LDA run on GaS [R-3m], Cr substituting for S, 7.14% Cr finished: total spin magnetic moment of the cell = 4 μ_B, highest spin moment of any atom = 3.805 μ_B
TM run on Mg5AgZn2 [#69], O_i^{×}, 32-atom cell finished: electronic density of states near the Fermi level (within about 0.4 eV) = 0.312 states/eV per atom
PBEsol run on NbAu2 [#191], Ge_Au, 1 in 18 finished: electronic density of states near the Fermi level (within about 0.4 eV) = 0.561 states/eV per atom
GAM run on antifluorite Mg2Ge, Re_Mg, 1 in 16 finished: ΔE_sub = 2.40 eV
PBEsol run on HfS [I41md] finished: V/N = 16.6 Å³/atom
r2SCAN+SOC run on ordered Ba0.5Sr0.25Ca0.25 [#216], Cd_Ca, 1 in 8 finished: ΔE_sub = -0.07 eV
r²SCAN run on ZrPt6Sn [P4/mmm], Sb substituting for Sn, 1 in 4 finished: ΔE_sub = 1.08 eV
LDA run on Sr2Zn4AlGe3 [P-4m2] finished: electronic density of states near the Fermi level (within about 0.4 eV) = 0.241 states/eV per atom
r²SCAN run on Zr12PdIn3 [#123], Ti_Zr (site 3 of 5), 4.17% Ti (remark: doubtful: the cells may differ in a second way, such as a distortion that only some of them made, so their differences needn't come from the stated change) finished: cell parameter a = 4.430 angstrom, c = 17.65 angstrom, avg. dopant–NN distance (12 neighbors) = 3.106 angstrom, relative variation of the volume per atom = -0.821 %
PET-OMAD-S (machine-learned potential) run on ordered In0.25Ga0.75P0.5As0.5 [#38], Li_i^{×}, 32-atom cell, from the pure elements finished: E_f = -0.65 eV
optB88-vdW run on YPd6Ga4 [P-6m2], neutral Y-on-Pd antisite (4-fold site), 33-atom cell, from the pure elements (remark: doubtful: it includes the strain energy of another functional's geometry) finished: E_f = 1.72 eV
r2SCAN+SOC run on Sr4Pd5Zn3 [#187], Ar_i^{×}, 36-atom cell finished: electronic density of states near the Fermi level (within about 0.4 eV) = 0.365 states/eV per atom
PBEsol+DMFT run on orthorhombic CaTiO3 [#62], Mo_Ti, 12.5% Mo finished: maximum dynamically screened moment of a d shell in the paramagnetic state = 1.564 μ_B, max. instantaneous d moment = 2.036 μ_B
HSE06 run on Li2CaI4 [C2/m] finished: V/N = 37.4 Å³/atom
optB88-vdW run on RuPd2O6 [#162] finished: calculated energy gap = 0.00 eV
rVV10 run on Ni2SeS3 [P-3m1], sheet, 1 layer finished: cleavage energy E_cl = 0.58 J m-2
r²SCAN run on CdHg2S3 [#119], S_i^{×}, 30-atom cell, from the pure elements finished: E_f = 1.22 eV
rVV10 run on NbRu3 [P63/mmc], (0001) surface, 6.5 Å film finished: calculated energy gap = 0.00 eV [observed: bulk NbRu3 (phase not stated): band gap = 0 eV (a metal, no gap)]
SevenNet-l3i5 (machine-learned potential) run on CoNi3B4 [#8] finished: G_H = 82.45 GPa, aggregate Young's modulus Y (VRH) = 225.8 GPa, ω_max(Γ) of the simulation cell = 739.6 1/cm, E_mix (ref. NiB and CoB, both Cmcm) = 6.670 meV atom⁻¹, ν_H = 0.369, longitudinal wave velocity of the polycrystalline aggregate = 7.419 km/s
HSE06 run on ordered ZnS0.2Se0.4Te0.4 (010) surface [#8], 4.1 Å film finished: IP = 6.26 eV
r²SCAN run on Ni6Zn2Ge (10-10) surface [#189], 11.7 Å film finished: surface formation energy = 1.93 J m-2
HSE06 run on La2FeZnO6 [#148], Sr_La, 1 in 8 (remark: doubtful: it includes the strain energy of another functional's geometry) finished: ΔE_sub = 2.34 eV
PET-OMat-S (machine-learned potential) run on Ga3Al5N7As [#8], Zn_Ga (site 1 of 3), 1 in 6 finished: ΔE_sub = 0.35 eV
PBEsol run on Rh3Ni (110) surface [#47], 4.3 Å film finished: work function φ = 5.29 eV
PBEsol run on RhAsP [#14] (remark: without LO-TO splitting) finished: highest-frequency Γ mode without LO–TO splitting = 465 1/cm
HSE06 run on ScTiO [#129], Sn_Ti, 1 in 8 finished: electronic density of states near the Fermi level (within about 0.4 eV) = 0.402 states/eV per atom
MS-PBEl run on YVO4 [I41/amd], Ta substituting for Y, 1 in 6 (remark: doubtful: it includes the strain energy of another functional's geometry) finished: ΔE_sub = 5.42 eV
SevenNet-l3i5 (machine-learned potential) run on TiIr2In [#139], N_i^{×}, 32-atom cell, from the pure elements finished: E_f = 0.83 eV
r2SCAN+D3(BJ) run on RhGeTe (100) surface [#61], 9.5 Å film finished: IP = 4.98 eV
GAM run on YbNiC2 [#38], Va_C^{×}, 32-atom cell (remark: 4f moments left out) finished: electronic density of states near the Fermi level (within about 0.4 eV) = 0.199 states/eV per atom, total spin magnetic moment of the cell = 0.000 μ_B, highest spin moment of any atom = 0.000 μ_B
PBEsol run on ZrNi2Sn [P63/mmc], (10-10) surface, 7.3 Å film finished: work function φ = 3.99 eV
r²SCAN run on ordered Ga0.5Al0.5As0.25Sb0.75 [#5] finished: cell parameter a = 13.47 angstrom, unit-cell edge length b = 6.041 angstrom, c = 6.041 angstrom